Calculated properties

| Compound | Space group | Method | Mean atoms-in-molecules (AIM) charge on Ti [e] | Mean atoms-in-molecules (AIM) charge on Co [e] | Mean atoms-in-molecules (AIM) charge on Ga [e] |
|---|---|---|---|---|---|
| Ti3Co4Ga | R-3m | DFT-r2SCAN | 1.36 | -0.99 | -0.10 |